At the MS2 level, orthorhombic LaYW$_{2}$N$_{6}$ (Amm2) (remark: doubtful: it includes the strain energy of another functional's geometry) shows a mixing enthalpy with respect to Cmcm YWN$_{3}$ and Cmcm LaWN$_{3}$ of 16.74 meV/atom.